Calculated properties

When Bh CoPt [P-6m2] is calculated with MACE-MPA-0 (machine-learned potential), the stiffness matrix element C44 is 77.92 GPa. When CuGaO$_2$ [R3m] is calculated with SevenNet-l3i5 (machine-learned potential), the stiffness matrix element C44 is 14.91 GPa. We ran SevenNet-l3i5 (machine-learned potential) on Co$_3$PdSi$_4$ [R3] and found that its stiffness matrix element C44 is 45.41 GPa. We ran PET-OMAD-S (machine-learned potential) on SnPb$_4$CGe$_4$ [R3m] and found that its stiffness matrix element C44 is 15.60 GPa, its Poisson's ratio (Hill) is 0.328, its polycrystalline longitudinal sound velocity is 3.103 km/s, its shear sound speed (polycrystalline) is 1.571 km/s and its Debye temperature from elastic constants is 172.1 K. When Ta$_2$TiMoC$_2$ [P3m1] is calculated with PET-OMAD-S (machine-learned potential), the stiffness matrix element C44 is 53.77 GPa, the Poisson's ratio (Hill) is 0.322, the polycrystalline longitudinal sound velocity is 5.431 km/s, the shear sound speed (polycrystalline) is 2.784 km/s and the Debye temperature from elastic constants is 394.8 K. We ran PET-OMat-S (machine-learned potential) on ZrCoNiSi$_2$ [I$\bar{4}$m2] and found that its stiffness matrix element C44 is 94.49 GPa. When MnFeNi [P3m1] is calculated with MEAM (force field), the stiffness matrix element C44 is 43.77 GPa, the Poisson's ratio (Hill) is 0.349, the polycrystalline longitudinal sound velocity is 5.458 km/s, the shear sound speed (polycrystalline) is 2.631 km/s and the Debye temperature from elastic constants is 387.3 K. We ran PET-MAD-S 1.6 (machine-learned potential) on In2GaP3 [P3m1] and found that its stiffness matrix element C44 is 31.85 GPa.